crystal; space group; system; method; remark; result
beta-silicon nitride; -; Rh interstitial, total magnetic moment 1 μB for q = 0 and 0 μB for q = -1; hybrid DFT (HSE06); -; "mass-weighted atomic displacement between the relaxed 0 and -1 charge states 4.87 amu^½ Å; maximum ionic displacement between the 0 and -1 charge states 0.45 Å"
bixbyite In2O3; Ia-3; vacancy of In, on the In site with 6 O neighbours at a mean 2.19 Å, net spin 3 μB at charge +2 and 2 μB at charge +1; hybrid DFT (HSE06); "the same atoms are lower as another defect; the spin is unsure"; "mass-weighted atomic displacement between the relaxed +2 and +1 charge states 2.92 amu^½ Å; maximum ionic displacement between the +2 and +1 charge states 0.17 Å"